{"formula": "amorphous Al2O3 on amorphous InGaZn4O7", "case": "O atom (bonded to 1 H at 0.97 Å, 2 Zn at 1.99 to 2.05 Å and 1 In at 2.22 Å; bonded to the added H; 6.7 Å into the amorphous InGaZn4O7 from the other interface) at interstitial H (charge +1; 6.9 Å into the amorphous InGaZn4O7 from the interface) in a stack", "xc": "r2SCAN ΔSCF on HSE06 geometries", "remark": "atoms' shifts narrowly missed their lab check; one small model of the interface; atoms move off their sites", "O 1s chemical shift relative to the same atom in the absence of the defect [eV]": 1.93}
{"formula": "Ga-Zn-O in the amorphous phase (Ga:Zn at. ratio 5:1)", "case": "O atom (neighbours Ga at 1.82 Å (which has 4 O), Ga at 1.91 Å (5 O), Ga at 1.95 Å (5 O); 3.56 Å from the defect) at an O vacancy holding one H (charge -1; as H on metal; the missing O was bonded to 3 Ga; nearest metals Ga at 1.8 Å, Ga at 1.8 Å, Ga at 2.5 Å, Ga at 3.4 Å and Ga at 3.7 Å)", "xc": "LAK ΔSCF on r2SCAN geometries", "remark": "not checked against measurements; a learned potential made the glass; metals trap two of the electrons; without the cell's charged background, about 0.2 eV higher per unit of positive charge", "O 1s BE shift vs. mean O BE of the defect-free film [eV]": -0.27}
{"formula": "monoclinic HfO2", "sg": "P21/c", "case": "In on Hf's site next to interstitial Cu, charge 0, atom: O with 1 Cu at 2.05 Å, 3 Hf at 2.18 to 2.28 Å and 1 In at 2.31 Å, 2.1 Å from the defect", "xc": "PBEsol ΔSCF on r2SCAN geometries", "remark": "such values missed their lab check", "O 1s core-level shift relative to the same site in the perfect crystal [eV]": 0.09, "O 1s XPS chemical shift vs. the mean of all oxygen sites in the defect-free crystal [eV]": 0.33}
{"formula": "SiO2 on Si(111) (model 2)", "case": "O atom (bonded to 2 Si at 1.60 to 1.61 Å with an angle of 162°; 4.4 Å from the defect's centre; 1.8 Å into the amorphous SiO2 from the interface) at a Si dangling bond (backed by three Si, a centre of the Pb family) (charge +1; 1.5 Å into the Si from the interface) in a stack", "xc": "PBEsol ΔSCF on HSE06 geometries", "remark": "atoms' shifts narrowly missed their lab check; one small model of the interface; a final state kept from drawing electrons into an empty level", "O 1s binding energy shift relative to the average inside the defect-free amorphous SiO₂ [eV]": -0.16, "initial-state component of the O 1s binding-energy shift, referenced to the average peak position inside the pristine a-SiO₂ [eV]": 0.37, "total minus initial-state O 1s BE shift, both measured from the mean line inside the amorphous SiO₂ with the defect absent [eV]": -0.53}